{"compound": "IrAlF₆", "space_group": "R3̄, #148", "method": "r2SCAN", "bulk modulus [GPa]": 55}
{"compound": "Zr₁₂In₂BiAs", "space_group": "Fm3̄, #202", "method": "PET-MAD-S 1.6 (machine-learned potential)", "bulk modulus [GPa]": 93}
{"compound": "CdSnSTe", "space_group": "P4/mmm", "method": "PET-MAD-S 1.6 (machine-learned potential)", "bulk modulus [GPa]": 53}
{"compound": "KAlTe2", "space_group": "C2/c", "method": "r2SCAN", "bulk modulus [GPa]": 14}